Formula	Symmetry	System	Method	Remark	Result
In2Ga3P2As3	Imm2	-1.5% uniaxial strain along [001]	GGA-PBEsol	-	hole mass (harmonic mean over directions) 0.072 m_e; energy relative to the unstrained cell 1.187 meV/atom; uniaxial stress, positive in tension -1.032 GPa
GaTe	-	2D sheet	r²SCAN	doubtful	hole mass (harmonic mean over directions) 1.750 m_e
ordered Ti$_{0.5}$Hf$_{0.5}$O$_{2}$	No. 65	-1.6% (001) biaxial strain	GGA-PBEsol	-	hole mass (harmonic mean over directions) 1.818 m_e; energy relative to the unstrained cell 7.391 meV/atom; mean in-plane stress, positive in tension -6.356 GPa
Y$_{2}$SnSiO$_{7}$	No. 8	at the lattice parameters of Y$_{2}$GeSiO$_{7}$	BLYP+U	-	hole mass (harmonic mean over directions) 3.806 m_e
Sr$_{6}$GaN$_{5}$	No. 193	-	GGA-PBEsol	doubtful: the gap is so narrow that the bands may be inverted	hole mass (harmonic mean over directions) 1.980 m_e
zircon-type ScPO$_{4}$	-	uniaxially strained by +1.5% along [110], zero transverse strain	GGA-PBEsol	doubtful	hole mass (harmonic mean over directions) 2.561 m_e
ordered Hf$_{0.25}$Ti$_{0.75}$O$_{2}$	No. 12	-	optB86b-vdW	-	hole mass (harmonic mean over directions) 2.927 m_e
K$_{2}$Sn$_{2}$Se$_{5}$	No. 15	at p = 1.5 GPa	LDA	doubtful	hole mass (harmonic mean over directions) 0.751 m_e
InGaSSe	No. 6	uniaxial strain ε = +1.5% along [100]	LDA	-	hole mass (harmonic mean over directions) 0.138 m_e
HfVO4	P-4m2	-	PBEsol+U	doubtful	hole mass (harmonic mean over directions) 1.893 m_e
TaSbO$_{5}$	No. 107	-	LAK	doubtful	hole mass (harmonic mean over directions) 1.450 m_e
CdInAlSe$_{4}$	-	2D sheet, at the lattice parameters of CdInAlS$_{4}$	GGA-PBE	-	hole mass (harmonic mean over directions) 0.457 m_e
BaPt$_{2}$S$_{3}$	No. 92	-	LDA	-	hole mass (harmonic mean over directions) 1.048 m_e
GeBi$_{2}$Sb$_{2}$Te$_{7}$	No. 156	-0.8% (0001) biaxial strain	optB88-vdW	-	hole mass (harmonic mean over directions) 0.105 m_e; energy relative to the unstrained cell 0.878 meV/atom; mean in-plane stress, positive in tension -0.516 GPa
Al2PAs	R3m	-	GGA-PBEsol	-	hole mass (harmonic mean over directions) 0.305 m_e; shear modulus (Hill average) 42.49 GPa; Young's modulus (Hill average) 108.1 GPa; elastic constant C11 144.2 GPa; elastic constant C12 51.16 GPa
HfPbGeSiO$_{8}$	No. 2	-	LDA	-	hole mass (harmonic mean over directions) 1.624 m_e